First-principles data

| Formula | Space group | System | Theory | Energy relative to the unstrained cell [meV/atom] | Uniaxial stress, positive in tension [GPa] |
|---|---|---|---|---|---|
| ordered YTa0.5Nb0.5O4 | C2, #5 | uniaxially strained by -2.4% along [100] | DFT (PBEsol) | 4.729 | -5.224 |